1. ScPd4Ga2Al intermetallic (R-3m, no. 166), (10-10) surface plane, 5.1 Å film: r2SCAN meta-GGA specific surface energy 1.27 J/m²
2. Zr12S6Se17Cl, sheet: HSE06 hybrid DFT (remark: doubtful: the k-mesh, or the interpolation on it, may be too coarse) calculated largest energy gap near the Fermi level 1.038 eV
3. strontium lanthanum silver telluride SrLaAgTe3 (P21/m, no. 11): r2SCAN meta-GGA crystallographic density D_x 5.839 g/cm^3, mean nearest-neighbour (NN) spacing 3.073 Å, a-axis length 9.404 Å, lattice constant b 4.426 Å, c lattice constant 9.998 Å, conventional-cell β 101.4 degrees
4. VFe3Mn2Ge2N2 (Fmm2): SevenNet-0 (machine-learned potential) B_0 142 GPa